Simulation summary

According to rev-vdW-DF2, a free-standing 2D crystal of monoclinic InGa5Te6 [Cm] (number of layers: 1) (remark: doubtful: it includes the strain energy of another functional's geometry) has a formation energy of -0.2 eV per atom.
According to DFT (PBEsol), a neutral As antisite on the Ga site in rhombohedral In3GaPAs3 [R3m] (cell size N_atoms = 32) (remark: doubtful) has a net spin moment of the cell of 0.166 μB and a largest spin moment on one atom of 0.023 μB.
At the HSE06@PBE level, a free-standing 2D crystal of monoclinic ordered In0.5Ga0.5Se [Cm] (2-layer slab) shows a calculated smallest direct gap of 1.876 eV.
According to RPBE, the (10-10) surface plane of trigonal Zr3CN2 [P-3m1] (t_film = 5.6 Å) (remark: doubtful: it includes the strain energy of another functional's geometry) has a surface energy of 2.5 J/m².
At the MACE-MPA-0 (machine-learned potential) level, a neutral W antisite on the Ti site in tetragonal TiWAl6 [P4/mmm] (relative to the pure elements, supercell of 32 atoms) shows a formation energy of 0.9 eV.
At the MACE-MPA-0 (machine-learned potential) level, the (100) surface plane of tetragonal WMnAs [P4/nmm] (t_film = 5.7 Å) shows a surface energy of 1.5 J/m².
According to DFT (LDA), rhombohedral KRbSn2O3 [R-3m] has a formation energy of -1.7 eV per atom.
At the DFT (r2SCAN) level, cubic ordered Zn0.25Cd0.75O [Pm-3m] shows a density of 7.851 g/cm³, a mean distance to the nearest neighbour of 2.311 Å, a lattice constant a of 4.621 Å, a mean distance from Cd to its 6 nearest neighbours of 2.311 Å and a mean distance from Zn to its 6 nearest neighbours of 2.311 Å.
According to PBEsol+D3(BJ), NaLi2Ga3S3Se3 [P31m] has a calculated band gap of 0.8 eV.
According to MACE-MPA-0 (machine-learned potential), Ru2Al3 [I4/mmm] has a volume of 14 Å³ per atom.
According to DFT (PBE), the (100) surface of W2Mo [C2/m] (9.5 Å film) has a mean distance to the nearest neighbour of 2.670 Å, a distance between the film's outermost nuclei of 7.662 Å and a shortest distance between two atoms of 2.648 Å.
At the WC level, orthorhombic Ni8SnGeSi6 [Amm2] shows a density of states within about 0.4 eV of the Fermi level of 0.321 states/eV per atom and an energy of mixing from Ni4GeSi3 and Ni4SnSi3 in the Pmm2 structure of 4.742 meV/atom.
At the DFT (LDA) level, Si substituting for Al (site 3 of 4) in monoclinic CuAl7 [C2/m] (-3.6% biaxial strain in the (001) plane (cubic {111}), 14.3% Si substitution) shows a density of states within about 0.4 eV of the Fermi level of 0.366 states/eV per atom.
According to MEAM (force field), the (110) surface plane of L10 FePd (t_film = 5.7 Å) has a surface energy of 2.1 J/m².
According to DFT (PBE), monoclinic ordered Ta0.5Nb0.5Al3 [C2/m] has a shortest distance between two atoms of 2.723 Å.
At the DFT (PBEsol) level, rhombohedral Lu2ScAlO6 [R3] shows a bulk modulus of 179 GPa.
At the DFT (PBEsol) level, the (100) surface plane of tetragonal SnSi2Ge3 [I-4m2] (4.0 Å thick hydrogen-passivated film) shows an ionization potential of 4.7 eV.
At the DFT (PBEsol) level, the (11-20) surface plane of trigonal CdZn2Te3 [P3m1] (t_film = 6.7 Å) (remark: doubtful: it includes the strain energy of another functional's geometry) shows a surface energy of 0.4 J/m².
According to DFT (r2SCAN), a (101) film of RuNiSi4 (about 13 Å thick ({111} on the underlying cubic axes), with Al for the outermost Si) has a density of states within about 0.2 eV of the Fermi level of 0.388 states/eV per atom.
At the DFT (PBEsol) level, a substitutional P dopant in diamond cubic Si [Fd-3m] (1 of 54 replaced) shows a lattice constant a of 5.426 Å, a mean distance from the doped site to its 4 nearest neighbours of 2.345 Å and a change in volume per atom of -0.492 %.
According to r2SCAN+rVV10, rhombohedral Ti4CrFe2Ni [R3m] has a density of states within about 0.2 eV of the Fermi level of 0.547 states/eV per atom.
According to DFT (PBEsol), rhombohedral CrVO3 [R3c] (remark: not the ground state) has a density of states within about 0.4 eV of the Fermi level of 0.680 states/eV per atom, a spin polarisation near the Fermi level of 63.79 % and a largest spin moment on one atom of 2.929 μB.
At the PBE+D3(BJ) level, Ge substituting for As in CuPt-ordered Ga2AsSb [R3m] (1 in 7) (remark: doubtful) shows a density of states within about 0.4 eV of the Fermi level of 0.137 states/eV per atom.
According to GFN1-xTB (tight binding), a neutral Mo antisite on the Ti site in hexagonal TiMoS4 [P-6m2] (cell size N_atoms = 24) (remark: doubtful: it relaxed to a cell whose proportions differ from the given one's by over 8%) has a density of states within about 0.4 eV of the Fermi level of 0.464 states/eV per atom.